{"compound": "AgBrO2Sr2", "space_group": "#166", "method": "r2SCAN+rVV10", "shear modulus G [GPa]": 18, "Young's modulus [GPa]": 50}
{"compound": "Ba2ClCuO2", "space_group": "#166", "method": "r2SCAN+rVV10", "shear modulus G [GPa]": 15, "Young's modulus [GPa]": 42}
{"compound": "zinc-blende ZnS", "space_group": "F-43m", "method": "r²SCAN", "shear modulus G [GPa]": 36, "Young's modulus [GPa]": 93, "lab value": "shear modulus = 33 GPa (cubic, 293 K, polycrystal average from single-crystal data), Young's modulus = 74.5 GPa (zinc blende)"}
{"compound": "copper", "space_group": "#225", "method": "r²SCAN", "shear modulus G [GPa]": 58, "Young's modulus [GPa]": 155, "lab value": "shear modulus = 48.3 GPa (293 K, 99.9% purity), Young's modulus = 125 GPa (annealed)"}
{"compound": "HfAu2Zn", "space_group": "Fm-3m", "method": "r2SCAN+rVV10", "shear modulus G [GPa]": 21, "Young's modulus [GPa]": 61}
{"compound": "AuSc", "space_group": "#221", "method": "r²SCAN", "shear modulus G [GPa]": 42, "Young's modulus [GPa]": 112}
{"compound": "S15SeZn16", "space_group": "#217", "method": "r²SCAN", "shear modulus G [GPa]": 35, "Young's modulus [GPa]": 92}